Simulation summary

Formula & Space group & Case & Theory & Remark & Result \\
\hline
clean Mo(110) surface & - & reaction Mo-[C5H13O2Si]* + MoO2Cl2 → Mo-MoOCl2(O[C5H13O2Si])* at a full inhibitor layer of trimethoxy(propyl)silane (bound by Si(nPr)(OMe)3 → SiC5H13O2* + CH2O* + ½ H2; 2.0 per nm²), simulation cell cross-section 1.54 nm² & optB88-vdW//r²SCAN+rVV10 & not checked against measurements & reaction energy (from the separated reactants to the adsorbed products) -1.88 eV \\
extra Sn atom in FSG dielectric (SiOF) (7% F) & - & defect charge +1, energetically preferred site of each cell, arithmetic mean over cells & DFT (r2SCAN) & the glass is a bond-switching model & Bader charge of Sn 0.89 e; net spin moment 1 μB \\
α-Si3N4 & - & Ta incorporated on the Si sublattice, Wyckoff 6c, CN = 4 (N), d_avg = 1.74 Å, growth conditions minimizing the formation energy, with μ_Ta − μ_Ta(element) = -1.67 eV and μ_Si − μ_Si(element) = -1.6 eV & r²SCAN with HSE06 band edges & not checked against measurements & formation energy with Fermi level at valence band top (charge +1) -0.73 eV; formation energy with Fermi level at valence band top (charge 0) 2.87 eV; formation energy with Fermi level at valence band top (charge -1) 7.44 eV; formation energy with Fermi level at valence band top (charge -2) 12.90 eV; formation energy with Fermi level in mid gap 2.34 eV \\
2H-MoS2 & - & pair made of C incorporated on the S sublattice and F incorporated on the S sublattice, 2H polytype, at the measured lattice, charge -1, atom: C with 3 Mo at 1.94 to 1.99 Å and 1 F at 2.51 Å, part of the defect & DFT (r2SCAN) & - & Bader charge of C (ground state) -1.00 e \\
Pd_3 on monolayer h-BN & - & minimum-energy piled-up or vertical arrangement & r²SCAN+rVV10 & - & shortest Pd-Pd distance within the cluster 2.53 Å; shortest distance to a surface N atom 2.22 Å; net Bader charge on the cluster 0.01 e; net Hirshfeld spin moment on the cluster 1.9 μB; adhesion energy against the free cluster frozen in this shape (positive if bound) 1.53 eV \\
product complex for the gas-phase ligand-exchange reaction B(CH3)3 + AlCl3 → BCl(CH3)2 + Al(CH3)Cl2 & - & multiplicity = 1 & r²SCAN-D4//ωB97X-D3(BJ) & not checked against measurements & enthalpy at 298 K relative to the separated reactants -2.5 kJ/mol \\
gaseous Sb4 & - & name: tetraantimony & ωB97X-D3(BJ) & - & harmonic wavenumber (mode 1 of 6 in ascending order) 162 cm-1; harmonic wavenumber (mode 2 of 6 in ascending order) 162 cm-1; harmonic wavenumber (mode 3 of 6 in ascending order) 212 cm-1; harmonic wavenumber (mode 4 of 6 in ascending order) 212 cm-1; harmonic wavenumber (mode 5 of 6 in ascending order) 212 cm-1; harmonic wavenumber (mode 6 of 6 in ascending order) 287 cm-1 \\
sinoite (Si2N2O) & - & pair made of a missing Si atom and interstitial H, charge -3, atom: N with 2 Si at 1.62 Å, 1.8 Å from the defect & DFT (r2SCAN) & - & Bader charge of N (ground state) -2.21 e; change in the Bader charge of N (from the perfect crystal) 0.10 e \\
InMe3 adsorbed on amorphous Al2O3 with 7.2 OH per nm² & - & coverage 0.90 per nm², intact & r²SCAN+rVV10 & one small patch, and a learned potential made the glass; the surface is metastable, as it has a lower form; at best metastable, as a reacted form is lower in r2SCAN+rVV10; a bond of the surface opens & shortest bond from adsorbate In to surface O 2.29 Å; largest change in In-C bond length on adsorption 0.028 Å \\
surface-hydroxylated m-ZrO2(-111) (4.5 OH_br/nm²) & - & surface Zr atom (bonded to 6 O, and to O of the adsorbate; 1.5 Å below the adsorbate-free surface's top heavy atom; one of 2 alike) beside reacted hexafluoroacetylacetone (enol) (split into C5HF6O2 (on Zr) and H (on O)), adsorption density 0.75 nm⁻² & r²SCAN ΔSCF on r²SCAN+rVV10 geometries & its lab check passed, but had no case like this; its calibration, in a metal, may not carry over; other products may be lower; less sure for a transition metal in a compound & core-level Zr 3d5/2 binding energy (from the vacuum level of the adsorbate-free surface, calibrated to one measured line) 186.19 eV \\
monoclinic HfO2 & P21/c & In on Hf's site, net spin 1 μB at charge 0 and 0 μB at charge -1 & DFT (r2SCAN) & the same atoms are lower as another defect; depends on the cell's size; such values missed their lab check & effective phonon energy (charge 0, along the 0/-1 configuration coordinate) 24 meV; relaxation energy (charge -1, from the geometry of charge 0) 0.32 eV; Huang Rhys factor (charge -1, from the geometry of charge 0) 4.7; effective phonon energy (charge -1, along the 0/-1 configuration coordinate) 30 meV; emission width at 0 K (electron capture at charge 0) 0.37 eV \\
an isolated pair of neutral Na and Pd atoms & - & lowest electronic state found, classical scattering by the repulsive part of the potential, Na striking Pd at rest, by laboratory energy & scalar-relativistic r²SCAN & not checked against measurements & nuclear stopping cross section (at 122 eV) 121 eV Å²; nuclear stopping cross section (at 365 eV) 215 eV Å²; nuclear stopping cross section (at 1216 eV) 355 eV Å²; nuclear stopping cross section (at 3648 eV) 505 eV Å² \\
Cu(111) + 13.7 F/nm² (adsorbed on the bare surface) & - & 0.66 nm^2 surface supercell & r²SCAN+rVV10 & a rebuilt layer, which a real surface needn't reach & mean Bader charge (added F bonded to 3 Cu) -0.70 e; mean F-Cu bond length (added F bonded to 3 Cu) 2.043 Å \\
amorphous oxide with a metal composition of In:Ga:Zn = 2:3:1 & - & O atom (bonded to 2 In, 1 Ga and 1 Zn; 2.82 Å from the defect) at interstitial H (charge +1; as a hydroxyl; nearest metals Ga at 2.4 Å, In at 2.6 Å, In at 2.9 Å, Zn at 3.0 Å and Ga at 3.1 Å) & HSE06 on r²SCAN geometries & such values missed their lab check; a learned potential made the glass; includes a lasting rearrangement of the glass & quadrupole coupling C_Q of ¹⁷O 1.86 MHz \\
gas-phase dissociative ionization e⁻ + BMe(OMe)2 → BMe(OMe) + OCH3⁺ (rearranged) + 2 e⁻ & - & - & CCSD(T)//ωB97X-D3(BJ) & not checked against measurements & thermochemical threshold energy at 0 K 12.93 eV \\
amorphous In-Ga-Zn oxide (In:Ga:Zn = 1:2:1) & - & In atom (bonded to 6 O; 3.89 Å from the defect) at interstitial H (charge -1; as H on metal; nearest metals Zn at 1.6 Å, Ga at 1.8 Å, In at 3.1 Å, Ga at 3.2 Å and Ga at 3.2 Å) & HSE06 on r²SCAN geometries & such values missed their lab check, which had only other elements; a learned potential made the glass; usually not the lowest form at this charge; the sign means little, as η is near 1 & quadrupole coupling C_Q of ¹¹⁵In 185 MHz \\
the aqueous cleavage of the Si-Si bond of SiH(OH)-SiH2 in the ring SiH(OH)(SiH2)4 (a cluster model of amorphous silicon) by HF2⁻ & - & 3 further explicit waters, etchant at 1 mol/L, associative path & LC-ωPBE-D3(BJ)/SMD//B3LYP-D4 & this method missed its lab check & Gibbs energy of the reactant complex relative to the separated reactants (25 °C) 24.3 kJ/mol; Gibbs energy of the first transition state relative to the separated reactants (Si-F forms, 25 °C) 53.3 kJ/mol; Gibbs energy of the first intermediate relative to the separated reactants (adduct, 25 °C) 33.4 kJ/mol; Gibbs energy of the second transition state relative to the separated reactants (Si-Si breaks, 25 °C) 71.2 kJ/mol; Gibbs energy of the second intermediate relative to the separated reactants (with the bond broken and a new group on the center, 25 °C) 55.2 kJ/mol; Gibbs energy of the third transition state relative to the separated reactants (2 H transfers, 25 °C) 59.1 kJ/mol \\
indium zinc oxide (amorphous, 2 In per 1 Zn) & - & O atom (bonded to 3 In; 3.20 Å from the defect) at interstitial H (charge -1; as a hydroxyl; nearest metals Zn at 2.5 Å, Zn at 2.6 Å, In at 2.6 Å, In at 2.6 Å and In at 2.8 Å) & DFT (r2SCAN) & such values missed their lab check; a learned potential made the glass; it may ionize in a larger cell; metals trap two of the electrons, and in HSE06 such forms are almost never as stable as charge +1; includes a lasting rearrangement of the glass & quadrupole coupling C_Q of ¹⁷O 4.49 MHz; field-gradient asymmetry η 0.16 \\
ligand-exchange equilibrium [TeO(OH)5]⁻ + H3PO4 ⇌ [Te(HPO4)(OH)5]⁻ + H2O in water & - & ligand, in any protonation state: phosphate & ωB97M-V/SMD//B3LYP-D4 with 12 explicit outer waters plus a DLPNO-CCSD(T) correction found without them & not checked against measurements, and ωB97M-V/SMD's mean absolute error on binding constants is 1.8 log units & log10 of the equilibrium constant at 25 °C 1.1 \\
an extra O atom in amorphous Ru70Ta30 & - & mean over cells, no tunneling & RPBE + harmonic transition-state theory on rescaled r²SCAN geometries and vibrations & not checked against measurements; a most stable site has a host atom moved to another place, and a lower one may have been missed; for H in metallic glasses such barriers are mostly above the measured ones; a learned potential made the glass; may be off by several orders of magnitude & log10 of the diffusivity in m²/s (25 °C) -36.9; log10 of the diffusivity in m²/s (100 °C) -30.8; log10 of the diffusivity in m²/s (400 °C) -20.1 \\
amorphous oxide with a metal composition of In:Ga:Zn = 2:2:1 & - & O atom (of a hydroxyl; neighbours In at 2.22 Å (which has 5 O), In at 2.28 Å (6 O), In at 2.42 Å (5 O); H at 0.973 Å; 0.97 Å from the defect) at interstitial H (charge +1; as a hydroxyl; nearest metals In at 2.6 Å, In at 2.8 Å, In at 2.9 Å, In at 3.0 Å and Ga at 3.1 Å) & r²SCAN with half a core hole & such values missed their lab check; a learned potential made the glass & shift of the onset of the O K-edge absorption (relative to the same atom without the defect) 2.10 eV; shift of the centroid of the O K-edge absorption (relative to the same atom without the defect) 1.30 eV \\
the gas-phase dissociation W(CO)2(NH3) → W(CO)(NH3) + CO & - & - & CCSD(T)//ωB97X-D3(BJ) & not checked against measurements & bond dissociation energy at 0 K 2.15 eV \\
free pair of neutral strontium and platinum atoms & - & best candidate found for the electronic ground state & scalar-relativistic r²SCAN & - & highest occupied orbital energy (0.8 Å apart) -2.77 eV; highest occupied orbital energy (0.9 Å apart) -3.12 eV; highest occupied orbital energy (1 Å apart) -3.24 eV; highest occupied orbital energy (1.1 Å apart) -3.24 eV; highest occupied orbital energy (1.2 Å apart) -3.21 eV; highest occupied orbital energy (1.3 Å apart) -3.18 eV \\
the aqueous cleavage of the Si-O bond of Si(OH)3-OSiH3 (a cluster model of SiO2) by OH⁻ & - & 4 further explicit waters, etchant at 1 mol/L, associative path & PBE0-D3(BJ)/SMD//B3LYP-D4 & this method missed its lab check & Gibbs energy barrier at 25 °C (largest rise from the reactants or any minimum reached first) 69.9 kJ/mol; log10 of the Eyring rate per bond in s⁻¹ (25 °C, 1 mol/L of etchant) 0.5 \\